Simulation summary

r2SCAN predicts that Sr8PtAu2N [P2/m] has an average QTAIM atomic volume of Sr of 29.4 Å3, an average QTAIM atomic volume of Pt of 58.6 Å3, an average QTAIM atomic volume of Au of 58.5 Å3 and an average QTAIM atomic volume of N of 24.9 Å3.